With SevenNet-0 (machine-learned potential), we obtain for SrGeBr6 (space group Fm-3m, no. 225) (remark: without LO-TO splitting) a maximum zone-center phonon frequency (no LO-TO splitting) of 220 cm⁻¹. Calculations on ScGa6As7 (space group R3m, no. 160) with PET-OMat-S+D3(BJ) (machine-learned potential) (remark: without LO-TO splitting) yield a maximum zone-center phonon frequency (no LO-TO splitting) of 300 cm⁻¹. Calculations on Y2Co3RuGe4 (space group P-4m2, no. 115) with DFT-PBEsol (remark: without LO-TO splitting) yield a maximum zone-center phonon frequency (no LO-TO splitting) of 320 cm⁻¹. With SevenNet-l3i5 (machine-learned potential), we obtain for MoAu5 (space group Cmmm, no. 65) (remark: not the ground state; without LO-TO splitting) a maximum zone-center phonon frequency (no LO-TO splitting) of 125 cm⁻¹.